Calculated properties

Q: What does HSE06 give for Si on As's site next to Zn on Ga's site in zinc-blende GaAs (F-43m)?
A: The binding energy (positive if they attract) (Fermi level at the valence band's top) is 0.13 eV, the binding energy (positive if they attract) (Fermi level at mid-gap) is -0.60 eV, the binding energy (positive if they attract) (Fermi level at the conduction band's bottom) is -0.60 eV and the binding energy (positive if they attract) (between neutral defects) is 0.13 eV.

Q: What does r²SCAN+rVV10 with HSE06 band edges give for a Cu interstitial in anti-CdCl2-type Cs₂O (#166)?
A: The transition level above valence band (+3/+2) is 0.02 eV.

Q: What does r²SCAN with HSE06 band edges give for Zr on Hf's site in HfZr3O8 (P1) (in the growth that favours it most) (remark: further charges may be stable)?
A: The formation energy with Fermi level in mid gap is -0.01 eV.

Task: estimate the r²SCAN + SOC result for Sc6MnBi2 (P-62m).
Answer: magnetic anisotropy constant 0.17 MJ/m³ and magnetic anisotropy energy 0.23 meV per magnetic atom